First-principles data

4H-zinc sulfide, rhenium substituting for zinc (site 2 of 2), 1 in 16 by HSE06 (remark: doubtful) => total spin moment per cell 0.500 μB, largest on-site spin moment 0.367 μB
α-strontium metasilicate, niobium substituting for silicon (site 2 of 2), 1 in 6 by TASK => total spin moment per cell 0.997 μB, largest on-site spin moment 0.807 μB
orthorhombic BaCa$_2$ZnSe$_4$ (Cmcm, no. 63), lutetium substituting for barium, 25% Lu by r2SCAN (remark: doubtful) => total spin moment per cell 0.118 μB, largest on-site spin moment 0.010 μB
triclinic sodium calcium pyrophosphate (P$\bar{1}$, no. 2), neutral sodium vacancy (4-fold site), 48-atom cell by r2SCAN => total spin moment per cell 1 μB, largest on-site spin moment 0.110 μB
monoclinic CuSe$_2$Br (P2$_1$/c, no. 14), chlorine substituting for selenium (site 1 of 2), 1 in 16 by LDA => total spin moment per cell 0.950 μB, largest on-site spin moment 0.141 μB
monoclinic Cs$_2$ZnPo$_2$ (C2/c, no. 15), barium substituting for cesium, 1 in 12 by LDA (remark: doubtful) => total spin moment per cell 0.015 μB, largest on-site spin moment 0.003 μB
triclinic silica (P1, no. 1), gold substituting for silicon (site 2 of 4), 1 in 8 by WC => total spin moment per cell 1 μB, largest on-site spin moment 0.410 μB
CoSb2-type iridium pernitride, platinum substituting for iridium, 1 in 12 by r²SCAN+rVV10 => total spin moment per cell 1 μB, largest on-site spin moment 0.319 μB